Calculated properties

Crystal & Symmetry & Method & Result \\
\hline
HfZr5C5 & C2/m & r2SCAN & bulk modulus B$_0$ 203 GPa \\
film of Rh(111) on SrO-terminated cubic perovskite-structured SrTiO$_3$(001) & - & r2SCAN+rVV10 & interface distance d$_{int}$ 2.45 Å \\
film of Al$_3$Sc(111) on matlockite-structured LaOBr(001) & - & r2SCAN+rVV10 with HSE06 band edges & E$_c$ − E$_F$ at the interface 1.42 eV \\
P-4m2 AlGaAs2(100) [zincblende (110)] on Cm ScAl3N4(010) [wurtzite (11-20)] & - & r2SCAN+rVV10 & separation work 1.36 J/m^2; shortest distance across the interface 1.83 Å; interface dipole 1.31 eV \\